Simulation summary

formation of In(SiHClF)F2 from InF3 and SiHCl via gas-phase insertion by PW6B95-D3(BJ)//ωB97X-D3(BJ) -> enthalpy of reaction at 298 K -328.3 kJ mol⁻¹
Cl interstitial in 2:2:1 (In:Ga:Zn) amorphous In-Ga-Zn oxide by HSE06 (remark: a learned potential made the glass; not checked against measurements; a lower hop is often missed; one hop doesn't show how mobile it is) -> standard deviation across sites of the lowest single-hop activation energy of Cl, charge -1 0.56 eV
monoclinic ZrO2 in #14, Y-for-Zr substitution next to a Sc-for-Zr substitution, charge -1, spin 1/2, about C1 symmetry, nucleus: O with 2 Zr at 2.00 to 2.12 Å and 1 Y at 2.17 Å, 2.9 Å from the atom with the most spin by HSE06 (remark: this charge is never the stable one) -> ¹⁷O principal hyperfine coupling constant (smallest in magnitude) -0.82 MHz, intermediate-magnitude principal value of the ¹⁷O hyperfine tensor -1.08 MHz, principal component of A(¹⁷O) with the largest absolute value -14.0 MHz, core spin-polarisation contribution to A_iso(¹⁷O) 3.53 MHz
alpha-Al2O3, Ag-for-Al substitution, charge +1, spin 1/2, about C1 symmetry, nucleus: Ag with 6 O at 1.96 to 2.12 Å, part of the defect and with the most spin by DD-PBE0 on HSE06 geometries (remark: transition-metal guests' couplings missed their lab check; the orbital term is left out, and may be large) -> axial component b of the ¹⁰⁷Ag hyperfine tensor (A∥ = A_iso + 2b) -25.6 MHz
Mo(110) surface with a 1/2 ML (2×1) oxygen overlayer in threefold sites, N atom (in C8H24N4Ta; bonded to 2 C and Ta, and to Mo of the surface) of reacted Ta(NMe2)5 (split into C8H24N4Ta (on Mo and O) and C2H6N (on Mo)), adsorbed at a surface density of 0.89 × 10¹⁴ per cm² by RPBE ΔSCF on r2SCAN+rVV10 geometries (remark: not checked against measurements; other products may be lower) -> core-level N 1s binding-energy shift (relative to N bonded to 2 C and Ta in gaseous Ta(NMe2)5, a mean over 5 such atoms, after adding the adsorbate-free surface's work function) 0.76 eV
a-InZnO (In:Zn = 5:1), O atom (neighbours In at 2.13 Å (which has 5 O), In at 2.21 Å (5 O), In at 2.22 Å (6 O), In at 2.23 Å (6 O)), undefected host, quenched structure no. 7 by LAK ΔSCF on r2SCAN geometries (remark: not checked against measurements; a learned potential made the glass) -> ΔEB(O 1s) with respect to the pristine-film O average -0.06 eV
bare m-HfO2(-111) with adsorbed H2Se, coverage 0.76 per nm², reacted: split into SeH (on Hf) and H (on O), 1 Se-H bond opened by r2SCAN+rVV10 (remark: not checked against measurements; other products may be lower) -> reaction energy for chemisorption from the gas, with reaction at the surface (negative = exothermic) -1.97 eV
InP, antisite In on the P sublattice, charge +3, spin 1/2, about Cs symmetry, nucleus: In with 4 P at 2.54 to 2.61 Å, 5.8 Å from the atom with the most spin, mean of 2 alike by HSE06 (remark: this charge is never the stable one; the isotropic part lacks core polarization) -> smallest-magnitude principal component of the indium-115 hyperfine interaction 45.5 MHz, A(¹¹⁵In) principal value (second largest in magnitude) 46.7 MHz, ¹¹⁵In HFC tensor principal value of greatest magnitude 74.2 MHz
adsorbate-free W(110), Cl atom (in Cl3Ti; bonded to Ti, and to W of the surface; one of 2 alike) of the adsorbed product of the step TiCl4 → TiCl3* + Cl*, adsorbed at a surface density of 0.88 × 10¹⁴ per cm² by PBEsol ΔSCF on r2SCAN+rVV10 geometries (remark: not checked against measurements; the product may have lower forms) -> Cl 2p3/2 binding energy shift relative to Cl bonded to Ti in gas-phase TiCl4 (work function of the adsorbate-free surface added) -2.10 eV
exchange reaction CoCl2(g) + SiH(CH3)3(g) → CoHCl(g) + SiCl(CH3)3(g) by transition-state theory with Eckart tunneling on r2SCAN-D4//ωB97X-D3(BJ) (remark: not checked against measurements) -> log10 of the bimolecular rate constant in cm³/(molecule·s) at 100 °C (high-pressure limit) -18.7, log10 of the bimolecular rate constant in cm³/(molecule·s) at 200 °C (high-pressure limit) -17.6, log10 of the bimolecular rate constant in cm³/(molecule·s) at 300 °C (high-pressure limit) -16.9, log10 of the bimolecular rate constant in cm³/(molecule·s) at 400 °C (high-pressure limit) -16.4
a-In–Ga–Zn–O with cation ratio In:Ga:Zn = 1:4:1, Zn atom (neighbours O at 2.02, 2.03, 2.06, 2.07 and 2.14 Å; nearest metal Ga at 2.72 Å), undefected host, quenched structure no. 5 by r2SCAN ΔSCF (remark: not checked against measurements; a learned potential made the glass) -> ΔEB(Zn 2p) with respect to the pristine-film Zn average -0.43 eV
bare Co(0001) substrate, ordered monolayer of the alcohol C12H26O (R-OH → RO* + ½ H2, R = dodecyl), packing density 5.44 molecules/nm², 2 per supercell by r2SCAN+rVV10 on rev-vdW-DF2 geometries (remark: not checked against measurements; uncertain by about 0.2 μB) -> m_spin(coated FM slab) − m_spin(uncoated FM slab) 0.3 μB per molecule
shorted thin-film capacitor of wurtzite-structured Al0.86B0.14N(0001) with N-terminated TaN(111) as top and bottom electrodes, single-domain film of 8 cation layers, zigzag-chain ordering of the minority cation, NaCl-type TaN coherently strained to the film by LDA on r2SCAN+rVV10 geometries (remark: not checked against measurements; an electrode reconstructed; an interface reacted) -> out-of-plane electric field in the film (negative when opposite to the polarization) 3.4 MV/cm
O interstitial in 1:2:1 (In:Ga:Zn) amorphous In-Ga-Zn oxide, at a site where it rests at charge 0 as a peroxide ion, with O bonded to Ga at 1.93 Å, Zn at 1.99 Å, and O bonded to Ga at 1.84 Å, Fermi level at the conduction band minimum, against ½O2 by DD-PBE0 (remark: a learned potential made the glass; not checked against measurements, and a related check on crystals missed; one site in one model) -> defect formation energy E^f[X^q] for q = 0 0.80 eV, defect formation energy E^f[X^q] for q = -2 -2.43 eV
bond cleavage in adsorbed SiHBr3 yielding SiBr3* + H* on the Mo/Si termination of tetragonal MoSi2(110) by RPBE//rev-vdW-DF2 (remark: not checked against measurements) -> reaction energy at infinite separation of the adsorbed species -0.11 eV
reaction Cu(P(CH3)3)(acac)* → Cu(CH3C(O)CHC(CH2)O)(P(CH3)3)* + H* on Al/Cu-terminated η2-CuAl(001) (axes b < c < a), acac: acetylacetonate by optB88-vdW//rev-vdW-DF2 (remark: this method puts whole depositions too far uphill; a bond is so stretched that an adsorbate may be little more than its pieces) -> reaction energy at infinite separation of the adsorbed species -0.79 eV
amorphous InGaZnO4 generated with a cooling rate of 270 K/ps, Ga atom (neighbours O at 1.89, 1.89 and 1.94 Å; nearest metal In at 2.99 Å; 1.88 Å from the defect) with the most spin in its sphere at an O vacancy holding one H (charge 0; as H on metal; the missing O was bonded to 2 In and 1 Ga; nearest metals Ga at 1.9 Å, In at 2.3 Å, Zn at 2.7 Å, In at 2.7 Å and In at 3.6 Å) by HSE06 on r2SCAN geometries (remark: a learned potential made the glass; it may ionize in a larger cell; this form is never the stable one in HSE06) -> s-like net spin within the atom's PAW radius 0.216 electrons, p-electron spin moment of the atom within its PAW sphere 0.133 electrons, d-projected spin population within the atomic PAW sphere -0.002 electrons
WC in P-6m2, Cl trapped at a vacancy of W, Cl next to 5 W and 5 C, host C displaced off the lattice sites by PBEsol on rescaled r2SCAN geometries (remark: not checked against measurements; the small cell strains the interstitial, raising its energy) -> binding energy of interstitial chlorine to the vacancy excluding ZPE (positive for attraction) 6.66 eV, energy released when the vacancy captures an interstitial Cl atom (positive if exothermic, with r²SCAN zero-point correction) 6.67 eV
Si, Ga substitutional next to an Au substitutional, charge 0, spin 1, about C3v symmetry, nucleus: Ga with 3 Si at 2.39 Å and 1 Au at 2.66 Å, part of the defect, 2.66 Å from the atom with the most spin by HSE06 (remark: the ground state is unsure; the isotropic part lacks core polarization) -> ⁶⁹Ga isotropic hyperfine coupling -25.8 MHz, b(⁶⁹Ga) (axial hf term, A∥ = a + 2b) -1.92 MHz
hydrolytic cleavage in water of the silicon–chlorine bond on a halogen-etched silicon surface modeled as a Si(SiH3)3–Cl cluster, neat H₂O, associative path, 2 added explicit H₂O by r2SCAN-D4/SMD//B3LYP-D4 (remark: this method missed its lab check) -> Gibbs free energy barrier at 25 °C (largest rise from the reactants or any preceding minimum) 27.2 kJ mol⁻¹, log₁₀(k_TST/s⁻¹) per bond (pure H₂O, 25 °C) 8.0
reaction Ru(chd)(CO)3* + O* → Ru(CO)3* + cyclo[CH(O)CH2CH2CHCHCH]* on Ru(10-11), chd: 1,3-cyclohexadiene by harmonic transition-state theory on RPBE//rev-vdW-DF2 (remark: only an estimate, as no saddle converged) -> log10(kf/s⁻¹) at 200 °C, per site at unit coverages -9.9, log10(kf/s⁻¹) at 300 °C, per site at unit coverages -5.9, log10(kf/s⁻¹) at 400 °C, per site at unit coverages -3.1
an O vacancy near the interface of Al2O3 on In-terminated InP(001), 3.3 Å into the amorphous Al2O3 from interface 2, the lower cation-terminated (001) face of InP against Al2O3, at a site bonded to 3 Al, Fermi level at the VBM of InP, against O2 molecules by HSE06 (remark: one site in one model; not checked against measurements) -> E^f (q = +1) 5.52 eV, E^f (q = 0) 6.48 eV
free-OH-terminated a-SiO2 with 0.7 HCl/nm² adsorbed (rearranged structure), A = 1.45 nm² per surface cell by r2SCAN+rVV10 (remark: a rebuilt layer, which a real surface needn't reach; one patch of a glass that a learned potential made) -> vacuum level shift relative to the unmodified surface, referenced to the electrostatic potential deep in the slab 0.04 eV
hexagonal TaN in #187, Ar trapped at a vacancy of Ta by r2SCAN+rVV10 on rescaled r2SCAN geometries (remark: not checked against measurements; the small cell strains the interstitial, raising its energy; a lower, broken-up form of the interstitial isn't counted) -> log₁₀(N_vac/N_host) for a trapped Ar fraction of 0.5 at T = 100 °C -140.1, log₁₀(N_vac/N_host) for a trapped Ar fraction of 0.5 at T = 400 °C -77.6, log₁₀(N_vac/N_host) for a trapped Ar fraction of 0.5 at T = 800 °C -48.6
gas-phase dissociative electron attachment e⁻ + Sb(NEtMe)2(OH) → Sb(NEtMe)2 + OH⁻ by r2SCAN-D4//ωB97X-D3(BJ) (remark: not checked against measurements) -> thermodynamic energy threshold E_thr at 0 K 1.93 eV
amorphous In-Ga oxide (In:Ga = 1:1), O atom (neighbours Ga at 1.85 Å (which has 4 O), In at 2.10 Å (5 O), In at 2.18 Å (6 O); 3.98 Å from the defect) at an O vacancy (charge +2; the missing O was bonded to 3 Ga; nearest metals Ga at 2.0 Å, Ga at 2.2 Å, Ga at 2.3 Å, Ga at 3.2 Å and In at 3.5 Å) by HSE06 ΔSCF on r2SCAN geometries (remark: not checked against measurements; a learned potential made the glass; without the cell's charged background, about 0.2 eV higher per unit of positive charge) -> ΔEB(O 1s) with respect to the pristine-film O average -0.15 eV
amorphous Si3N4 slab bearing 4.3 NH2 and 4.3 NH per square nanometer of surface, band of the Si-N stretch of NH2 bonded to Si (mixed with the motion of the slab's own bonds; 4 modes per cell) at the reacting site before the step N-H* + HfCl4 → N-HfCl3* + HCl, A_cell = 1.2 nm² by r2SCAN+rVV10 (remark: not checked against measurements; one small patch, and a learned potential made the glass) -> IIR per cell (E ⊥ surface) 46 km/mol
GaP, Pt-for-Ga substitution, charge +1, spin 1, about Cs symmetry, nucleus: P with 4 Ga at 2.36 to 2.37 Å, 5.93 Å from the atom with the most spin, mean of 3 alike by r2SCAN on HSE06 geometries (remark: the ground state is unsure) -> spin density integrated over the atom's Voronoi cell 0.027 electrons
amorphous In-Ga-Zn oxide (In:Ga:Zn = 5:1:6), O atom (bonded to 2 In and 2 Zn; 2.43 Å from the defect) at an O vacancy holding two H (charge 0; as two H on metals; the missing O was bonded to 4 Zn; nearest metals Zn at 1.9 Å, Zn at 1.9 Å, Zn at 1.9 Å, Zn at 2.2 Å and Ga at 3.5 Å) by LAK on r2SCAN geometries (remark: such values missed their lab check; a learned potential made the glass) -> ¹⁷O C_Q -4.04 MHz
a-In–Ga–Zn–O with cation ratio In:Ga:Zn = 3:1:1, In atom (bonded to 5 O; to 6 O without the defect; 3.96 Å from the defect) at interstitial H (charge -1; as a hydroxyl; nearest metals Ga at 2.6 Å, Ga at 2.7 Å, In at 2.7 Å, In at 2.8 Å and In at 3.2 Å) by r²SCAN (remark: such values missed their lab check, which had only other elements; a learned potential made the glass; metals trap two of the electrons, and in HSE06 such forms are almost never as stable as charge +1) -> indium-115 quadrupolar coupling C_Q -339 MHz, η (EFG) 0.44
reaction cyclo[CH2CH2CH2CHCH]* → cyclo[CH2CH2CHCHCH]* + H* on Al-terminated Ni2Al3(10-11) by harmonic transition-state theory on optB88-vdW//rev-vdW-DF2 (remark: the same calculation in rev-vdW-DF2 missed its lab check on barriers) -> lg(k_fwd/s⁻¹) at 200 °C 3.9, lg(k_fwd/s⁻¹) at 300 °C 5.5, lg(k_fwd/s⁻¹) at 400 °C 6.7, common logarithm of the rate constant of the back reaction in s⁻¹ per site, at 300 °C and unit coverages 4.0, log10 of the reactive uptake coefficient per gas-surface collision at T = 300 °C 0.0
antimonselite (Sb2Se3), W interstitial by HSE06 (remark: a lower state may be missing; spin-orbit coupling matters here, and is left out; less sure for a partly filled d or f shell; this method missed its lab check) -> charge-state transition level (5+/3+) referenced to the VBM 0.55 eV, charge-state transition level (5+/3+) under the CBM 0.89 eV